triclinic Ga8As3Sb5 (space group P1), v_As× (site 1 of 3), 32-atom cell, from the pure elements by HSE (remark: doubtful: it includes the strain energy of another functional's geometry) → E_f 3.15 eV
In2Ga3AsSb4 (space group Imm2) by GGA-PBEsol (remark: without LO-TO splitting) → highest optical phonon frequency at Γ 222 1/cm
trigonal SrLaCu2As2 (space group P-3m1), Ba_Sr, 1 in 4 by HSE → substitution energy 0.20 eV
Sn4Cd5PbSe2Te8 (space group Amm2) by GGA-PBEsol → E_f -0.30 eV atom⁻¹
monoclinic H2Ti6O13 (space group C2/m), v_O× (site 6 of 7), 42-atom cell by GGA-PBEsol → calculated max. energy gap near EF 2.150 eV, calculated E_gap (HOMO-LUMO) 0.666 eV
trigonal Cd3ZnS3Te (space group P3m1), (11-20) facet, 10.3 Å film by r²SCAN → electron affinity 3.93 eV
orthorhombic CaMg5Cu2 (space group Immm) by LDA → electronic density of states near the Fermi level (within about 0.4 eV) 0.458 states/eV per atom
triclinic SnGe11 (space group P1), Sb_Ge (site 9 of 11), 1 in 33 by optB86b-vdW → electronic density of states near the Fermi level (within about 0.4 eV) 0.182 states/eV per atom
monoclinic Co2Ni3Al2 (space group C2/m), (100) facet, 11.2 Å film by AM05 → magnetic moment 0.44 μ_B/atom
orthorhombic VRuPtNi (space group Pmmm) by GGA-PBEsol → electronic density of states near the Fermi level (within about 0.4 eV) 0.973 states/eV per atom
monoclinic Mg2Zn2Te3Se (space group Pm) by PET-OMat-S+D3(BJ) (machine-learned potential) → shear sound speed (polycrystalline) 1.861 km s⁻¹, Debye temperature from elastic constants 202.7 K
rhombohedral LaF2I (space group R-3m), v_F× (6-fold site), 32-atom cell, from the pure elements by r²SCAN (remark: doubtful: it includes the strain energy of another functional's geometry) → E_f 6.32 eV
monoclinic Ag4Al3 (space group C2/m) by r²SCAN → average volume per atom 16.4 Å³ per atom
Fr3TeSe (space group P3), Sb substituting for Se, 1 in 6 by SCAN0 → calculated E_gap (HOMO-LUMO) 1.714 eV, cell spin magnetic moment 1 μ_B, maximum site-projected spin moment 0.457 μ_B
orthorhombic MgScZr2 (space group Pmm2) by GGA-PBEsol → electronic density of states near the Fermi level (within about 0.4 eV) 1.118 states/eV per atom
triclinic Ti4Nb2Mo (space group P-1), (001) facet, 18.1 Å film by HSE → calculated VBM–CBM gap 0.00 eV
ZrTi3N4 (space group I4/mmm), (100) surface, 4.3 Å film by r²SCAN+rVV10 (remark: doubtful) → electronic density of states near the Fermi level (within about 0.2 eV) 0.527 states/eV per atom
Ta3Ir (space group Pm-3n), Pt substituting for Ir, 1 in 8 by r²SCAN → electronic density of states near the Fermi level (within about 0.4 eV) 0.559 states/eV per atom
double perovskite Sr2AlTaO6 (space group Fm-3m), V substituting for Ta, 1 in 4 by HSE → calculated E_gap (HOMO-LUMO) 3.108 eV
cubic Ti6Ga2C (space group Fm-3m) by r²SCAN → magnetic moment 0.28 μ_B/atom
monoclinic MgV3O4F4 (space group Pm), Va_V× (next to 6 O), 24-atom cell by r²SCAN → optical reflectivity at a wavelength of 589 nm 5.968 %, refractive index at 589 nm 1.560, imaginary part of the refractive index at 589 nm 0.287, refractive index at 193 nm 1.818, imaginary part of the refractive index at 193 nm 0.773
Fr2LiInCl6 (space group Fm-3m), neutral Cl vacancy, 30-atom cell by r²SCAN → cell spin magnetic moment 1 μ_B, maximum site-projected spin moment 0.294 μ_B
tetragonal Y2PdGa7 (space group P4mm), v_Ga× (site 1 of 5), 30-atom cell by HSE → electronic density of states near the Fermi level (within about 0.4 eV) 0.275 states/eV per atom
trigonal HfZrS3Te (space group P-3m1) by r²SCAN → electronic density of states near the Fermi level (within about 0.4 eV) 0.252 states/eV per atom
cubic MgScCu2 (space group Fm-3m), (110) facet, 6.7 Å film by r²SCAN+D3(BJ) → work function φ 3.68 eV
rhombohedral Zr3Ag3S8 (space group R-3m), Hf_Zr, 1 in 6 by OFR2 (remark: doubtful: it includes the strain energy of another functional's geometry) → substitution energy -0.04 eV
Rh3Cu (space group I4/mmm), neutral Cu-on-Rh antisite (site 1 of 2), 32-atom cell by r²SCAN → mean outward NN displacement Δr around the defect -0.012 angstrom, largest host-atom relaxation distance 0.025 angstrom
tetragonal TiWN (space group I41md), (110) facet, 8.9 Å film by r²SCAN → E_surf 3.08 J m⁻²
rhombohedral Ru2CoNi (space group R-3m) by r²SCAN (remark: doubtful; without LO-TO splitting) → highest optical phonon frequency at Γ 260 1/cm
Heusler HfNi2Al (space group Fm-3m), (110) surface, 6.4 Å film by GGA-PBEsol → average nearest-neighbor distance 2.520 angstrom, slab thickness between the outermost nuclei 4.386 angstrom, closest atom–atom distance 2.469 angstrom
AgInSSe (space group I212121), Tl substituting for In, 1 in 8 by HSE → calculated max. energy gap near EF 1.088 eV, calculated E_gap (HOMO-LUMO) 1.088 eV
monoclinic AgIn (space group P21/m), (100) facet, 13.0 Å film by HISS → calculated VBM–CBM gap 0.00 eV